crystal; symmetry; system; method; distance from Cr to Ge (the 4 nearest Ge) [Å]; stretching force constant between Cr and Ge (the 4 nearest Ge) [eV/Å²]; distance from Cr to Ge (the 5th to 10th nearest Ge) [Å]; stretching force constant between Cr and Ge (the 5th to 10th nearest Ge) [eV/Å²]
diamond-cubic Ge; #227; point defect Crᵢ, net charge: +1, number of unpaired electrons: 5; hybrid DFT (HSE06); 2.58; 3.9; 2.87; 1.2